Simulation summary

crystal & symmetry & theory & result \\
\hline
hexagonal Ga$_3$Ni$_2$Dy & P6/mmm, no. 191 & r²SCAN & mean Bader charge (Dy) 1.58 e; mean Bader charge (Ni) -0.63 e; mean Bader charge (Ga) -0.11 e \\
orthorhombic Ag$_6$Pd$_6$Ba & Immm, no. 71 & r²SCAN & mean Bader charge (Ba) 1.33 e; mean Bader charge (Pd) -0.28 e; mean Bader charge (Ag) 0.06 e \\
trigonal VNpCsCl$_6$ & P312, no. 149 & r2SCAN+U & mean Bader charge (Cs) 0.91 e; mean Bader charge (Np) 2.11 e; mean Bader charge (V) 1.46 e; mean Bader charge (Cl) -0.75 e \\
La3Mg3IrAu2 & P-62m & r²SCAN & mean Bader charge (La) 1.36 e; mean Bader charge (Mg) 1.34 e; mean Bader charge (Ir) -3.63 e; mean Bader charge (Au) -2.23 e \\
orthorhombic Ni$_3$CoAs$_2$ & Ibam, no. 72 & r²SCAN & mean Bader charge (Co) 0.09 e; mean Bader charge (Ni) 0.16 e; mean Bader charge (As) -0.29 e \\
orthorhombic AuCuPdMg & Pmmm, no. 47 & r²SCAN & mean Bader charge (Mg) 1.62 e; mean Bader charge (Pd) -0.69 e; mean Bader charge (Cu) 0.02 e; mean Bader charge (Au) -0.95 e \\
rhombohedral MgSc$_2$C & R$\bar{3}$m, no. 166 & r²SCAN & mean Bader charge (Sc) 1.50 e; mean Bader charge (Mg) -0.69 e; mean Bader charge (C) -2.31 e \\
Pt4Ag & R-3m & r²SCAN & mean Bader charge (Pt) -0.05 e; mean Bader charge (Ag) 0.21 e \\